Computed values

Task: estimate the ωB97M-V//r²SCAN+rVV10 result for the reaction C4H10O3P* + H2O → BuPO3H2 + OH* at a full inhibitor layer of butylphosphonic acid (bound by BuPO3H2 + OH* → PC4H10O3* + H2O; 1.4 per nm²) on amorphous WO3 with an OH density of 4.1 nm⁻², as a model of native W oxide (surface cell area 1.46 nm²) (remark: r2SCAN+rVV10 missed its lab check on layers' densities and losses; an approximate top, which may be no true saddle; an unconfirmed saddle; one patch of a glass that a learned potential made).
Answer: activation barrier from the adsorbed state 1.96 eV and TS energy relative to separated reactants 1.40 eV

Q: What does r²SCAN+rVV10 give for the reaction [C5H7O2]* + Mo(C6H6)2 → [C5H7O2]Mo(C6H6)* + C6H6 at a full inhibitor layer of acetylacetone (enol) (bound by Hacac + NH2* → C5H7O2* + NH3; 3.4 per nm²) on amorphous Si3N4 with 4.3 NH2 and 4.3 NH per nm² (1.16 nm² cell) (remark: not checked against measurements; from a constrained structure, not a true saddle; its edge-sharing tetrahedra may be unusually reactive; one patch of a glass that a learned potential made; the slab has a lower form; the top may be a constrained point on the way into the layer)?
A: The activation barrier from the adsorbed state is 1.71 eV.

Task: estimate the optB88-vdW//r²SCAN+rVV10 result for the reaction Ru(tmm)(CO)3 → RuC7H6O3* (in which the surface's O-H bond parts; Ru(tmm)(CO)3 = tricarbonyl(trimethylenemethane)ruthenium) on hydroxylated monoclinic HfO2(-111), with 2.3 terminal OH and 2.3 bridging OH per nm² (1.31 nm² cell) (remark: r2SCAN+rVV10 missed its lab check on barriers).
Answer: activation barrier from the adsorbed state 0.68 eV and TS energy relative to separated reactants -0.22 eV

Q: What does r²SCAN+rVV10 give for the reaction CH3O3S* → CH3O2S* + O* at a full inhibitor layer of methanesulfonic acid (bound by MeSO3H → CH3SO3* + ½ H2; 5.6 per nm²) on bare TiN(100) (1.78 nm² cell) (remark: this method missed its lab check on layers' densities and losses)?
A: The activation energy barrier is 2.05 eV.

Q: What does RPBE//r²SCAN+rVV10 give for the reaction C4H9S* → C4H8 + SH* at a full inhibitor layer of butanethiol (bound by BuSH → C4H9S* + ½ H2; 5.9 per nm²) on clean copper (100) surface (surface cell area 1.01 nm²) (remark: r2SCAN+rVV10 missed its lab check on layers' densities and losses)?
A: The activation energy barrier is 1.70 eV, the reaction energy excluding product desorption is 0.71 eV, the reaction energy ΔE, products fully separated is -0.54 eV and the byproduct desorption energy, E_des is -1.25 eV.

Q: What does r²SCAN+rVV10 give for the reaction Hf(NO3)4 → Hf(NO3)3* + NO3* on native cobalt oxide, modelled as wurtzite CoO(0001) with 5.7 bridging OH/nm² (surface cell area 1.40 nm²) (remark: this method missed its lab check on barriers; a lower path may exist; includes a rearrangement of the surface; the adsorbed molecule has a nearly broken bond)?
A: The activation barrier from the adsorbed state is 0.74 eV.

Q: What does HSE06-D3(BJ)//r²SCAN+rVV10 give for the reaction Ru(dmpd)* + H2 → RuH(dmpd)* + H* (with that H on an atom that held the fragment) on amorphous TiO2 with 4.1 OH per nm², carrying the product of O-H* + Ru(dmpd)2 → O-Ru(dmpd)* + Hdmpd (1.46 nm² cell) (remark: not checked against measurements; one patch of a glass that a learned potential made; the precursor's own reaction is doubtful)?
A: The activation barrier from the adsorbed state is 0.61 eV, the TS energy relative to separated reactants is 0.07 eV and the ΔE_rxn (separated reactants → adsorbed products) is -0.67 eV.

Task: estimate the optB88-vdW//r²SCAN+rVV10 result for the reaction MoCl5 → MoCl4* + Cl* at a full inhibitor layer of bis(dimethylamino)dimethylsilane (bound by SiMe2(NMe2)2 + H* → SiC4H12N* + C2H7N; 2.0 per nm²) on OH-terminated a-MoO3 (4.1 OH/nm²) as a model for molybdenum native oxide (surface cell area 1.46 nm²) (remark: not checked against measurements; a structure isn't fully relaxed; an unconfirmed saddle; one patch of a glass that a learned potential made).
Answer: activation barrier from the adsorbed state -0.03 eV

Task: estimate the r²SCAN+rVV10 result for the reaction Si-H* + HfCp(NMe2)3 → Si-Hf(NMe2)3* + CpH (HfCp(NMe2)3 = (cyclopentadienyl)tris(dimethylamido)hafnium) on Si(110) surface with each topmost Si atom capped by one hydrogen atom (surface cell area 1.25 nm²) (remark: this method missed its lab check on barriers).
Answer: activation barrier from the adsorbed state 2.29 eV and TS energy relative to separated reactants 1.69 eV

Q: What does rev-vdW-DF2//r²SCAN+rVV10 give for the reaction Ru(EtCp)2 → Ru(EtCp)* + EtCp* (Ru(EtCp)2 = bis(ethylcyclopentadienyl)ruthenium) at a full inhibitor layer of aniline (bound by aniline → C6H6N* + H*; 2.7 per nm²), less one molecule per cell, on bare NiSi(010), in the setting Pnma, whose b is the shortest axis (1.13 nm² cell) (remark: not checked against measurements; crowded by its periodic images; from a constrained structure, not a true saddle; the slab has a lower form)?
A: The activation barrier from the adsorbed state is 1.41 eV.

Task: estimate the HSE06-D3(BJ)//r²SCAN+rVV10 result for the reaction N-H* + Ru(PhEt)(Et-chd) → N-Ru(Et-chd)(PhEt·H)* (Ru(PhEt)(Et-chd) = (1-ethyl-1,4-cyclohexadiene)(ethylbenzene)ruthenium) on a-Si2N2O surface with 1.7 NH2 nm⁻², 3.4 OH nm⁻² and 3.4 NH nm⁻² (surface cell area 1.18 nm²) (remark: r2SCAN+rVV10 missed its lab check on barriers; a lower path may exist; crowded by its periodic images; its edge-sharing tetrahedra may be unusually reactive; one patch of a glass that a learned potential made; the slab has a lower form).
Answer: activation barrier from the adsorbed state 2.17 eV and TS energy relative to separated reactants 1.09 eV

Task: estimate the RPBE//r²SCAN+rVV10 result for the reaction C8H17S* → C8H16 + SH* at a full inhibitor layer of 1-octanethiol (bound by OctSH → C8H17S* + ½ H2; 5.7 per nm²) on clean ruthenium (0001) surface (surface cell area 1.57 nm²) (remark: r2SCAN+rVV10 missed its lab check on layers' densities and losses).
Answer: activation energy barrier 1.76 eV, reaction energy excluding product desorption 1.17 eV, reaction energy ΔE, products fully separated -0.14 eV and byproduct desorption energy, E_des -1.32 eV

Q: What does RPBE//r²SCAN+rVV10 give for the reaction Ru(EtCp)2 → C14H17Ru* + H* (by C-H scission, with the H going to the surface's N; Ru(EtCp)2 = bis(ethylcyclopentadienyl)ruthenium) on bare cubic-phase TaN(100) with a distortion (surface cell area 1.54 nm²) (remark: r2SCAN+rVV10 missed its lab check on barriers; a structure isn't fully relaxed; its electronic state is in doubt; the ideal slab's distortion is peculiar to this cell)?
A: The activation barrier from the adsorbed state is 1.96 eV and the TS energy relative to separated reactants is 2.52 eV.

Q: What does ωB97M-V//r²SCAN+rVV10 give for the reaction Ru(chd)(CO)2* + H2 → Ru(chd)(CO)(H2)* + CO on amorphous Ta2O5 with an OH density of 4.7 nm⁻², functionalized through Ru(chd)(CO)3 → Ru(chd)(CO)2* + CO, chd = cyclohexadiene (surface cell area 1.27 nm²) (remark: not checked against measurements; one patch of a glass that a learned potential made; the ligand could probably leave far faster unaided; the precursor's own reaction is doubtful; the slab has a lower form)?
A: The activation barrier from the adsorbed state is 1.48 eV and the TS energy relative to separated reactants is 1.37 eV.

Task: estimate the r²SCAN+rVV10 result for the reaction Ge-H* + AsH3 → Ge-AsH2* + H2 on Ge(100)-(2×1):H with one H per dimer atom (surface cell area 1.28 nm²) (remark: this method missed its lab check on barriers; a lower path may exist).
Answer: activation barrier from the adsorbed state 1.86 eV and TS energy relative to separated reactants 1.63 eV

Task: estimate the optB88-vdW//r²SCAN+rVV10 result for the reaction C6H9* + H2O → BuCCH + OH* at a full inhibitor layer of 1-hexyne (bound by BuCCH → C6H9* + ½ H2; 5.4 per nm²) on clean tungsten (110) surface (surface cell area 1.48 nm²) (remark: r2SCAN+rVV10 missed its lab check on layers' densities and losses).
Answer: activation barrier from the adsorbed state 0.44 eV, TS energy relative to separated reactants 0.05 eV, ΔE_rxn (separated reactants → adsorbed products) -1.50 eV, net reaction energy with reactants and products at infinite separation 2.65 eV and byproduct desorption energy, E_des 4.15 eV